Compound  Space group  System  Functional  Remark  Result
YLuS3(1 1 0) surface  Cmcm, #63  film 7.1 angstroms in thickness  r²SCAN  -  ionization potential 5.67 eV
LiTaIrAl  F-43m, #216  neutral vacancy on the Ir sublattice, simulation box of 32 atoms  r²SCAN  -  mean outward shift of the defect site's first shell of neighbours -0.102 Å; largest shift of a host atom 0.139 Å
Ti6CN3  P21/m, #11  -  PET-OMat-S (machine-learned potential)  -  energy of formation -1.30 eV per atom
ordered In0.25Ga0.75Se0.75S0.25  Pm, #6  nanosheet, 1 ML  LDA  doubtful  hole mass (harmonic mean over directions) 5.330 m_e
Na3GaI4(1 0 0) surface  I4/mmm, #139  film 6.4 angstroms in thickness  HSE06  -  calculated band gap 3.55 eV
kesterite AgCuZnSnSe4  -  Ge substitutional on Sn, substitution level 1/4  MACE-MPA-0 (machine-learned potential)  -  substitution energy 0.42 eV
WAlO4(0 1 0) surface  P21/c, #14  film 4.5 angstroms in thickness  PBEsol  -  work function 4.61 eV
Ti2ZnN MAX phase  -  Ni substitutional on Zn, substitution level 1/8  HSE06  -  density of states within about 0.4 eV of the Fermi level 0.365 states/eV per atom
Y2CuNi3Ge4  P-4m2, #115  neutral vacancy on the Ge sublattice (site 1 of 3), simulation box of 30 atoms  SOGGA11  -  density of states within about 0.4 eV of the Fermi level 0.527 states/eV per atom
TiTa2Nb2C4  Cm, #8  -  HISS+SOC  -  calculated band gap 0.00 eV
LaScGa2  P4/mmm  Ba substituting for La, 1 in 8  SevenNet-0 (machine-learned potential)  -  substitution energy 0.90 eV
Au3Cu  Pm-3m  Zn substituting for Au, 1 in 24  r²SCAN+rVV10  -  substitution energy -0.43 eV
PtPd2Ni5  Pmm2  neutral Pd-on-Ni antisite (site 5 of 5), 32-atom cell  PBEsol  -  density of states within about 0.4 eV of the Fermi level 1.477 states/eV per atom; spin polarisation near the Fermi level -51.57 %; net spin moment of the cell 17.54 μB; largest spin moment on one atom 0.771 μB
BeZn3S4  Fmm2, #42  -  HSE06+BSE  -  refractive index at 589 nm with excitons 2.602
HfSnS4  C2/c, #15  -  HSE06+D3  -  volume 23.3 Å³ per atom
ScAuAg  -  slab model of the (110) surface, ~7 Å thick, outermost Ag replaced by Cu  HSE06  -  density of states within about 0.2 eV of the Fermi level 0.554 states/eV per atom
MnCoAlB2  Amm2  (010) surface, 5.8 Å film  HSEsol  doubtful: it includes the strain energy of another functional's geometry  surface energy 3.34 J/m²
Rh2Ni  Pmmn, #59  -  PBEsol  -  volume 12.6 Å³ per atom
CsRbAg2S6  C2  -  HSE06  -  volume 30.4 Å³ per atom
Ti3Zn3N  Fd-3m, #227  Mg substitutional on Zn (6-fold site), substitution level 1/12  r²SCAN+rVV10  -  density of states within about 0.4 eV of the Fermi level 0.692 states/eV per atom
Hf3Rh2CuGaAl2  Cm, #8  neutral vacancy on the Rh sublattice, simulation box of 27 atoms  r²SCAN  -  density of states within about 0.4 eV of the Fermi level 0.330 states/eV per atom
Ru2CuAl3(1 0 0) surface  P4/nmm, #129  film 4.2 angstroms in thickness  r²SCAN+SOC  -  calculated band gap 0.00 eV
LaAlGe2(0 0 1) surface  Cmcm, #63  film 7.1 angstroms in thickness  HSE06  -  calculated band gap 0.00 eV
YScO3  Pnma  -  SevenNet-l3i5+D3(BJ) (machine-learned potential)  -  bulk modulus 165 GPa
Ca2SnGeSe4  P2/m  neutral Se vacancy (next to 3 Ca, 1 Ge and 2 Sn), 32-atom cell  DD-RSH-CAM  -  calculated widest gap near the Fermi level 1.508 eV; calculated gap between filled and empty levels 1.508 eV
pentavanadium octasulfide  C2/m, #12  Mo substitutional on vanadium (site 2 of 3), substitution level 1/10  r²SCAN  doubtful  lattice constant a 11.41 Å; lattice constant b 6.762 Å; lattice constant c 8.018 Å; mean distance from the doped site to its 9 nearest neighbours 2.583 Å
stannite CZTSe  -  C substitutional on Se, substitution level 1/16  LDA  doubtful: it includes the strain energy of another functional's geometry  substitution energy 3.90 eV
HfNbO4  P-421m, #113  neutral vacancy on the Nb sublattice, simulation box of 24 atoms  HISS+SOC  doubtful: a missing or small moment may come from starting with too little spin, or none  density of states within about 0.4 eV of the Fermi level 0.238 states/eV per atom
BaSr3Pd  Pm-3m, #221  -  r²SCAN+SOC  -  density of states within about 0.4 eV of the Fermi level 0.833 states/eV per atom
Ta2Cr2MoFe  C2/m, #12  -  SevenNet-0 (machine-learned potential)  -  bulk modulus 211 GPa
Nb5Ir4Rh  P4/mmm, #123  -  PBEsol  -  bulk modulus 272 GPa
Ti4IrRh  P4/mmm  -  r²SCAN  -  volume 15.2 Å³ per atom